β-SiC, V_C–V_C, 3C polytype, charge +1, spin 1/2, about Cs symmetry, nucleus: Si with 4 C at 1.88 to 1.89 Å, 3.05 Å from the atom with the most spin, mean of 2 alike
functional: DD-PBE0 on HSE06 geometries
remark: the isotropic part lacks core polarization
isotropic ²⁹Si hyperfine coupling a: -16.7 MHz
axial ²⁹Si hyperfine coupling b (A∥ = a + 2b): -2.37 MHz

the fcc Cu(111) / 45.2 O atoms per nm² / fcc Cu(111) junction, listed from the bottom up, close-packed rows parallel, the two leads aligned
functional: LDA + Landauer transport
remark: the same calculation in r2SCAN missed its lab check on sharp joins of pure metals; an idealized interface; its magnetic state is unsure; a lower structure may exist
specific resistance of one spin channel alone (spin up): 22.8 fΩ m²
specific resistance of one spin channel alone (spin down): 23.3 fΩ m²

unpassivated MgO(100) surface, etch step COF2(g) → COF (on 1 Mg and 1 O) + F (on 2 Mg) (COF2 breaking its C-F bond), 1.41 nm² supercell
functional: r²SCAN+rVV10
remark: the saddle covers only a later part of the step; the saddle may be that of another motion; so low a frequency is only rough
lower bound on the transition state's imaginary frequency: 94 cm-1

gamma-TiAl in P4/mmm
functional: TASK
remark: not checked against measurements
product ρλ of resistivity and mean free path (constant mean free path, along a): 8.68 ×10⁻¹⁶ Ω m²
product ρλ of resistivity and mean free path (constant mean free path, along c): 10.4 ×10⁻¹⁶ Ω m²
product ρλ of resistivity and mean free path (constant mean free path, averaged over directions): 9.18 ×10⁻¹⁶ Ω m²

aqueous conversion of [Ti(C7H5O2)(OH)3(H2O)2] (distorted octahedral, singlet, ligand bound by 1 carboxyl O) to [Ti(C7H5O2)(OH)3(H2O)] (octahedral, singlet, ligand bound by 2 carboxyl O), balanced by liquid water; ligand, in any protonation state: benzoate
functional: LC-ωPBE-D3(BJ)/SMD//B3LYP-D4 with no outer waters
remark: not checked against measurements
standard Gibbs energy change at 25 °C: -8.4 kJ/mol

(110) face of bare molybdenum, ordered monolayer of the carboxylic acid C9H18O2 (R-COOH → RCOO* + ½ H2, R = octyl), Γ = 4.77 molecules nm⁻², 1/cell
functional: BEEF-vdW on rev-vdW-DF2 geometries
remark: not checked against measurements; a carboxylate has bent over, and binds through its carbon too
reaction energy per molecule (from the uncoated surface and the gas, negative if favourable): -2.15 eV

ion-pair process e⁻ + Rh(CO)4 → [Rh(CO)3]⁻ + [CO]⁺ + e⁻ (gas phase)
functional: PBE0-D3(BJ)//ωB97X-D3(BJ)
remark: not checked against measurements
thermochemical threshold energy at 0 K: 12.71 eV

the gas-phase oxidative addition Ni(PF3)3 + Si2H6 → Ni(SiH3)2(PF3)3
functional: PBE0-D3(BJ)//ωB97X-D3(BJ)
remark: the same calculation in ωB97M-V missed its lab check on transition metals' reaction enthalpies
reaction enthalpy at 298 K: -77.2 kJ/mol

Si(111), with one H on each top Si atom, after adsorbing 3.5 HF per nm², reaction HF(g) → HF(surface, split or whole), 1.15 nm² cell
functional: r²SCAN+rVV10
remark: this method missed its lab check on metals; a rebuilt layer, which a real surface needn't reach
mean reaction energy (from zero up to this coverage): -1.12 eV
mean reaction energy (from 2.6 per nm² up to this coverage): -1.06 eV

the gas-phase dissociative ionization e⁻ + AcOnBu → CH3CH2CH2CH2OCO + CH3⁺ + 2 e⁻, parent molecule: butyl acetate
functional: PBE0-D3(BJ)//ωB97X-D3(BJ)
thermochemical threshold energy at 0 K: 13.92 eV

reaction Ru(C6H6)(tmm)(g) + 8 H2O(g) → Ru(s) + C6H6(g) + 4 CO2(g) + 11 H2(g), tmm: trimethylenemethane
functional: rev-vdW-DF2
remark: this method missed its lab check, putting depositions too far uphill
electronic reaction energy: 2.04 eV
reaction free energy with each gas at 1 bar (200 °C): -3.51 eV
reaction free energy with each gas at 1 bar (300 °C): -4.27 eV
reaction free energy with each gas at 1 bar (400 °C): -5.06 eV

sublimation Al2(C7H10F6NO2)2(Me)4(s) → Al2(C7H10F6NO2)2(Me)4(g) (C7H10F6NO2 has SMILES COCCNCC([O-])(C(F)(F)F)C(F)(F)F), hypothetical molecular crystal built by substitution into the In analogue's structure, P21/c, 2 f.u. per primitive cell
functional: PBE0-D4//rev-vdW-DF2
remark: the same calculation in rev-vdW-DF2 missed its lab check on differences between like compounds
static sublimation energy (no vibrations): 122.3 kJ/mol
sublimation enthalpy at 298 K: 117.6 kJ/mol
D4 dispersion part of the static sublimation energy: 131.4 kJ/mol